compound; symmetry; theory; result
Sc2CuGa3; #69; DFT (r2SCAN); "unscreened plasma energy of free electrons 4.33 eV; least unscreened plasma energy over polarisations 3.90 eV; lowest plasmon 14.34 eV; sunlight absorbed by an opaque piece 46 %; daylight through a 10 nm film 32 %; width of hyperbolic range 0.00 eV"
TaPt3; #59; DFT (r2SCAN); "unscreened plasma energy of free electrons 3.79 eV; least unscreened plasma energy over polarisations 2.75 eV; lowest plasmon 13.78 eV; sunlight absorbed by an opaque piece 46 %; daylight through a 10 nm film 17 %; width of hyperbolic range 0.00 eV"
Pu2TcAu; P4/mmm; DFT (r2SCAN); "unscreened plasma energy of free electrons 3.86 eV; least unscreened plasma energy over polarisations 3.36 eV; lowest plasmon 12.01 eV; plasmonic quality −ε1/ε2 at 633 nm 0.04; sunlight absorbed by an opaque piece 37 %; daylight through a 10 nm film 17 %"
TiTe2; R-3m; r2SCAN+rVV10; "unscreened plasma energy of free electrons 2.50 eV; least unscreened plasma energy over polarisations 0.67 eV; lowest plasmon 5.98 eV; sunlight absorbed by an opaque piece 59 %; daylight through a 10 nm film 52 %; width of hyperbolic range 0.12 eV"
AgAu4Zn5; P4/mmm; DFT (r2SCAN); "unscreened plasma energy of free electrons 8.83 eV; least unscreened plasma energy over polarisations 8.53 eV; lowest plasmon 11.48 eV; plasmonic quality −ε1/ε2 at 633 nm 1.2; sunlight absorbed by an opaque piece 18 %; daylight through a 10 nm film 31 %"
CoInGa2; #63; DFT (r2SCAN); "unscreened plasma energy of free electrons 4.24 eV; least unscreened plasma energy over polarisations 3.07 eV; lowest plasmon 14.29 eV; sunlight absorbed by an opaque piece 43 %; daylight through a 10 nm film 14 %; width of hyperbolic range 0.06 eV"
CaBi(AsO4)2; #82; DFT (r2SCAN); "unscreened plasma energy of free electrons 1.62 eV; least unscreened plasma energy over polarisations 0.98 eV; sunlight absorbed by an opaque piece 82 %; daylight through a 10 nm film 85 %; width of hyperbolic range 0.07 eV; mean interband ε2 from 800 to 2500 nm 6.0"
YRhZn2; #63; DFT (r2SCAN); "unscreened plasma energy of free electrons 4.46 eV; least unscreened plasma energy over polarisations 2.74 eV; lowest plasmon 13.00 eV; plasmonic quality −ε1/ε2 at 633 nm 0.58; sunlight absorbed by an opaque piece 35 %; daylight through a 10 nm film 31 %"
YAu2Ga2; P4/nmm; DFT (r2SCAN); "unscreened plasma energy of free electrons 5.71 eV; least unscreened plasma energy over polarisations 5.35 eV; lowest plasmon 11.79 eV; plasmonic quality −ε1/ε2 at 633 nm 0.43; sunlight absorbed by an opaque piece 37 %; daylight through a 10 nm film 31 %"
TiV5C3; #12; DFT (r2SCAN); "unscreened plasma energy of free electrons 3.28 eV; least unscreened plasma energy over polarisations 2.85 eV; lowest plasmon 16.52 eV; sunlight absorbed by an opaque piece 43 %; daylight through a 10 nm film 20 %; width of hyperbolic range 0.00 eV"
CaYPd2; #225; DFT (r2SCAN); "unscreened plasma energy of free electrons 5.79 eV; lowest plasmon 10.18 eV; plasmonic quality −ε1/ε2 at 633 nm 1.2; sunlight absorbed by an opaque piece 36 %; daylight through a 10 nm film 50 %; mean interband ε2 from 800 to 2500 nm 18"
Ca2Au2Bi; #127; r2SCAN+rVV10; "unscreened plasma energy of free electrons 5.26 eV; least unscreened plasma energy over polarisations 4.26 eV; lowest plasmon 2.61 eV; width of clear window above plasmon 0.00 eV; plasmonic quality −ε1/ε2 at 633 nm 0.10; sunlight absorbed by an opaque piece 36 %"
Ba2Ag4ZnIn3; #115; DFT (r2SCAN); "unscreened plasma energy of free electrons 4.21 eV; least unscreened plasma energy over polarisations 3.77 eV; lowest plasmon 8.97 eV; plasmonic quality −ε1/ε2 at 633 nm 0.76; sunlight absorbed by an opaque piece 32 %; daylight through a 10 nm film 33 %"
AgBi2SnSe4; #10; r2SCAN+rVV10; "unscreened plasma energy of free electrons 3.89 eV; least unscreened plasma energy over polarisations 3.06 eV; lowest plasmon 15.76 eV; sunlight absorbed by an opaque piece 43 %; daylight through a 10 nm film 13 %; width of hyperbolic range 0.12 eV"
LaIrAl11; #12; DFT (r2SCAN); "unscreened plasma energy of free electrons 5.39 eV; least unscreened plasma energy over polarisations 4.36 eV; lowest plasmon 15.51 eV; plasmonic quality −ε1/ε2 at 633 nm 0.70; sunlight absorbed by an opaque piece 25 %; daylight through a 10 nm film 14 %"
HfZrSi2; #26; DFT (r2SCAN); "unscreened plasma energy of free electrons 2.87 eV; lowest plasmon 18.45 eV; sunlight absorbed by an opaque piece 45 %; daylight through a 10 nm film 27 %; width of hyperbolic range 0.00 eV; mean interband ε2 from 800 to 2500 nm 40"
La6Ga2NF; #225; r2SCAN+rVV10; "unscreened plasma energy of free electrons 3.39 eV; lowest plasmon 8.46 eV; plasmonic quality −ε1/ε2 at 633 nm 0.48; sunlight absorbed by an opaque piece 40 %; daylight through a 10 nm film 26 %; mean interband ε2 from 800 to 2500 nm 30"
BaPdPtAl2; #129; DFT (r2SCAN); "unscreened plasma energy of free electrons 4.57 eV; least unscreened plasma energy over polarisations 3.01 eV; lowest plasmon 12.01 eV; plasmonic quality −ε1/ε2 at 633 nm 0.72; sunlight absorbed by an opaque piece 34 %; daylight through a 10 nm film 36 %"
NiAuIn2; #164; DFT (r2SCAN); "unscreened plasma energy of free electrons 7.07 eV; least unscreened plasma energy over polarisations 5.56 eV; lowest plasmon 10.33 eV; plasmonic quality −ε1/ε2 at 633 nm 0.45; sunlight absorbed by an opaque piece 30 %; daylight through a 10 nm film 25 %"
Mg6Pd5Cu; #71; DFT (r2SCAN); "unscreened plasma energy of free electrons 7.23 eV; least unscreened plasma energy over polarisations 6.56 eV; lowest plasmon 12.22 eV; plasmonic quality −ε1/ε2 at 633 nm 1.7; sunlight absorbed by an opaque piece 21 %; daylight through a 10 nm film 47 %"
Hf6In2Al; #189; DFT (r2SCAN); "unscreened plasma energy of free electrons 3.79 eV; least unscreened plasma energy over polarisations 1.82 eV; lowest plasmon 15.59 eV; plasmonic quality −ε1/ε2 at 633 nm 0.07; sunlight absorbed by an opaque piece 44 %; daylight through a 10 nm film 29 %"
HfTiNi2; #11; DFT (r2SCAN); "unscreened plasma energy of free electrons 3.31 eV; least unscreened plasma energy over polarisations 2.98 eV; lowest plasmon 15.44 eV; sunlight absorbed by an opaque piece 42 %; daylight through a 10 nm film 21 %; width of hyperbolic range 0.00 eV"
PdAg2Au8; #12; DFT (r2SCAN); "unscreened plasma energy of free electrons 7.32 eV; least unscreened plasma energy over polarisations 7.06 eV; plasmonic quality −ε1/ε2 at 633 nm 1.0; sunlight absorbed by an opaque piece 26 %; daylight through a 10 nm film 41 %; width of hyperbolic range 0.00 eV"
AlB2-type VB2; P6/mmm; DFT (r2SCAN); "unscreened plasma energy of free electrons 6.16 eV; least unscreened plasma energy over polarisations 5.81 eV; lowest plasmon 11.70 eV; interband onset 0.64 eV; plasmonic quality −ε1/ε2 at 633 nm 0.51; sunlight absorbed by an opaque piece 37 %"